First-principles data

clean tungsten (110) surface, reaction MoOF4 → MoOF3* + F* at a full inhibitor layer of acetic acid (bound by AcOH → C2H3O2* + ½ H2; 7.4 per nm²), 1.48 nm² periodic slab model; r²SCAN+rVV10 (remark: an unconfirmed saddle; its electronic state is in doubt; the inhibitors move aside, over an unknown barrier); length of the reacting Mo–F bond in the transition-state structure: 2.34 angstrom; length of the reacting F–W bond in the transition-state structure: 3.49 angstrom